DFT results

We ran LC-ωPBE-D3(BJ)/SMD//B3LYP-D4 on the wet-etch step in which aqueous OH⁻ breaks the Si-H bond of the silicon model cluster Si(SiH₃)₃-H (explicit solvation by 6 further H2O, 1 mol dm⁻³ etchant, by an associative mechanism) (remark: this method missed its lab check) and found that its Gibbs energy of the reactant complex relative to the separated reactants (25 °C) is 25.3 kJ/mol, its Gibbs energy of the first transition state relative to the separated reactants (Si-O forms, 25 °C) is 55.3 kJ/mol, its Gibbs energy of the intermediate relative to the separated reactants (adduct, 25 °C) is 51.2 kJ/mol, its Gibbs energy of the second transition state relative to the separated reactants (Si-H breaks and H transfer, 25 °C) is 86.1 kJ/mol and its Gibbs energy of the product complex relative to the separated reactants (25 °C) is -47.7 kJ/mol. We ran ωB97M-V/C-PCM//B3LYP-D4 on the aqueous oxidation of the Si-Si bond of SiH2(NH2)-SiH3 (a cluster model of silicon-rich nitride) by H2O2 (3 further explicit waters, etchant at 1 mol/L, multistep oxidation) (remark: this method missed its lab check) and found that its Gibbs energy of the reactant complex relative to the separated reactants (25 °C) is 21.7 kJ/mol, its Gibbs energy of the first intermediate relative to the separated reactants (with the bond whole, 25 °C) is 49.5 kJ/mol, its Gibbs energy of the second transition state relative to the separated reactants (Si-O forms and Si-O breaks, 25 °C) is 62.4 kJ/mol, its Gibbs energy of the second intermediate relative to the separated reactants (adduct, 25 °C) is -17.9 kJ/mol and its Gibbs energy of the product complex relative to the separated reactants (25 °C) is -547.8 kJ/mol. We ran r2SCAN-D4/SMD//B3LYP-D4 on neutral Si–N hydrolysis of Si(NH₂)₃-NH₂ (Si3N4 cluster model) in water (associative route in pure H₂O, 2 explicit waters in addition to the reactants) (remark: this method missed its lab check) and found that its Gibbs energy of the reactant complex relative to the separated reactants (25 °C) is 5.9 kJ/mol, its Gibbs energy of the first transition state relative to the separated reactants (Si-O forms, 25 °C) is 67.9 kJ/mol, its Gibbs energy of the intermediate relative to the separated reactants (adduct, 25 °C) is -13.6 kJ/mol, its Gibbs energy of the second transition state relative to the separated reactants (Si-N breaks, 25 °C) is -9.0 kJ/mol and its Gibbs energy of the product complex relative to the separated reactants (25 °C) is -61.3 kJ/mol. We ran LC-ωPBE-D3(BJ)/SMD//B3LYP-D4 on the two-HF pathway for Ga–O cleavage in the Ga(OH)₂(H₂O)-OGa(OH)₂(H₂O) model of Ga₂O₃ in aqueous solution (with 3 extra waters treated explicitly, 1 mol L⁻¹ preassembled etchant, metal first coordinates the incoming group) (remark: this method missed its lab check; includes the metal's uptake of water; the metal may hold too few waters; forms with a further bridge, which can be much lower, were left out) and found that its Gibbs energy of the reactant complex relative to the separated reactants (25 °C) is -20.7 kJ/mol, its Gibbs energy of the first transition state relative to the separated reactants (Ga-F forms, 25 °C) is -2.8 kJ/mol, its Gibbs energy of the first intermediate relative to the separated reactants (with the bond whole and a new group other than water on the metal, 25 °C) is -43.3 kJ/mol, its Gibbs energy of the second transition state relative to the separated reactants (Ga-F forms, 25 °C) is -19.2 kJ/mol and its Gibbs energy of the third transition state relative to the separated reactants (Ga-O breaks, 25 °C) is -16.8 kJ/mol. We ran ωB97M-V/C-PCM//B3LYP-D4 on the aqueous cleavage of the Si-O bond of Si(OH)2F-OSi(OH)3 (a cluster model of SiO2) by water (1 further explicit water, in pure water, associative path) (remark: this method missed its lab check) and found that its Gibbs energy of the reactant complex relative to the separated reactants (25 °C) is 4.1 kJ/mol, its Gibbs energy of the first transition state relative to the separated reactants (Si-O forms, 25 °C) is 38.4 kJ/mol, its Gibbs energy of the first intermediate relative to the separated reactants (adduct, 25 °C) is 37.4 kJ/mol, its Gibbs energy of the second transition state relative to the separated reactants (2 H transfers, 25 °C) is 79.5 kJ/mol, its Gibbs energy of the second intermediate relative to the separated reactants (adduct, 25 °C) is 50.6 kJ/mol and its Gibbs energy of the product complex relative to the separated reactants (25 °C) is 24.5 kJ/mol. We ran PBE0-D3(BJ)/SMD//B3LYP-D4 on the Si-Si oxidation step for SiGe in aqueous H₂O₂ (cluster model: SiF₃-Si(SiH₃)(GeH₃)₂) (microsolvated by 3 additional H2O, c(etchant) = 1 mol/L, oxidation in multiple steps) (remark: this method missed its lab check) and found that its Gibbs energy of the reactant complex relative to the separated reactants (25 °C) is 34.9 kJ/mol, its Gibbs energy of the first transition state relative to the separated reactants (Si-O forms and H transfer, 25 °C) is 37.2 kJ/mol, its Gibbs energy of the intermediate relative to the separated reactants (adduct, 25 °C) is 31.5 kJ/mol, its Gibbs energy of the second transition state relative to the separated reactants (2 Si-O bonds form, Si-Si breaks, O-O breaks and H transfer, 25 °C) is 47.3 kJ/mol and its Gibbs energy of the product complex relative to the separated reactants (25 °C) is -468.7 kJ/mol. When F⁻/NH₄⁺ attack on the Si–N bond of Si(OSiH₃)₂(NH₂)–NHSiH₃ (SiON cluster model) in water (3 extra explicit H2O, [preassociated etchant] = 1 M, associative mechanism) is calculated with r2SCAN-D4/SMD//B3LYP-D4 (remark: this method missed its lab check), the Gibbs energy of the reactant complex relative to the separated reactants (25 °C) is 23.5 kJ/mol, the Gibbs energy of the first transition state relative to the separated reactants (Si-F forms, 25 °C) is 35.1 kJ/mol, the Gibbs energy of the first intermediate relative to the separated reactants (adduct, 25 °C) is 18.0 kJ/mol, the Gibbs energy of the second transition state relative to the separated reactants (H transfer, 25 °C) is 15.0 kJ/mol, the Gibbs energy of the second intermediate relative to the separated reactants (adduct, 25 °C) is 2.9 kJ/mol and the Gibbs energy of the third transition state relative to the separated reactants (Si-O forms, 25 °C) is 38.9 kJ/mol. We ran LC-ωPBE-D3(BJ)/SMD//B3LYP-D4 on Hf–N bond cleavage in Hf(OH)₃-NH₂ (a cluster model of an oxidized hafnium nitride surface) by HF in aqueous solution (plus 3 explicit H2O, etchant conc. 1 M, route beginning with attachment of the incoming group to the metal) (remark: this method missed its lab check; includes the metal's uptake of water; the metal may hold too few waters) and found that its Gibbs energy of the reactant complex relative to the separated reactants (25 °C) is -130.2 kJ/mol, its Gibbs energy of the first transition state relative to the separated reactants (Hf-F forms, 25 °C) is -87.0 kJ/mol, its Gibbs energy of the intermediate relative to the separated reactants (with the bond whole and a new group other than water on the metal, 25 °C) is -167.8 kJ/mol, its Gibbs energy of the second transition state relative to the separated reactants (Hf-N breaks, 25 °C) is -110.1 kJ/mol and its Gibbs energy of the product complex relative to the separated reactants (25 °C) is -159.4 kJ/mol.